r2SCAN meta-GGA run on amorphous Ga-Zn-O with Ga:Zn = 2:1, O atom (bonded to 2 Ga and 1 Zn; 3.07 Å from the defect) at interstitial H (charge -1; as a hydroxyl; nearest metals Ga at 2.2 Å, Ga at 2.2 Å, Zn at 2.4 Å, Ga at 2.9 Å and Ga at 3.1 Å) (remark: not checked against measurements; a learned potential made the glass; metals trap two of the electrons; without the cell's charged background, about 0.2 eV higher per unit of positive charge; with the core hole its sign may differ) finished: initial-state chemical shift of the O 1s binding energy from its mean in the defect-free film = 0.42 eV, O 1s binding energy shift in the initial-state approximation, relative to the same atom without the defect = 0.17 eV